DFT results

Formula	Symmetry	Theory	Calculated DD-RSH-CAM minimum direct gap minus fundamental gap [eV]
SbSiTe3	R-3	DD-RSH-CAM with spin-orbit coupling	0.00